First-principles data

Ag3 Ta1 Te4 (P-43m) / r²SCAN / density 6.29 g/cm³ / energy above competing phases -51 meV/atom / cohesive energy 3.48 eV/atom
As1 Cs5 Mo4 O16 (P1) / r²SCAN / volume 21.9 Å³/atom
Cu2 Si1 Te4 Zn1 (I-4) / HSE / magnetic moment 0.00 μB/atom
Ba2 N1 Nb2 O5 (Pmma) / r²SCAN / magnetic moment 0.00 μB/atom
CaIn2O4 (Fd-3m) / r²SCAN / magnetic moment 0.00 μB/atom
Cr2 Hg1 O7 (P2<sub>1</sub>) / r²SCAN+U / magnetic moment 0.00 μB/atom
(141)-oriented S3 Se2 Sn1 Sr4 surface (Imm2) / r²SCAN / surface energy 0.48 J/m2
Cl1 F1 Ga3 La4 Si3 (R3m) / r²SCAN+rVV10 / magnetic moment 0.00 μB/atom
BaSm63 (Fm-3m) / r²SCAN (remark: 4f moments left out) / magnetic moment 0.00 μB/atom
Al4 Hf1 La8 O24 Sc3 (P4/m) / r²SCAN / bulk modulus 189 GPa
Ga7P7H3Cl3 (Cm) / r²SCAN+rVV10 / magnetic moment 0.00 μB/atom
Lu2 Nb1 O8 Pa1 (I-4) / HSE / calculated band gap 5.09 eV
As2 Ca4 Cs2 Si1 (I4/mmm) / r²SCAN / density 3.20 g/cm³ / energy above competing phases 20 meV/atom / cohesive energy 3.11 eV/atom
ScTi8N11 (C2/m) / r²SCAN / formation energy -1.73 eV/atom
Al8 Mg1 Ti7 (I4/mmm) / r²SCAN / density 3.65 g/cm³ / energy above competing phases 31 meV/atom / cohesive energy 4.34 eV/atom / states at Fermi level 0.50 per eV per atom
Sb8 Se10 Ta55 (C2) / r²SCAN / formation energy -0.18 eV/atom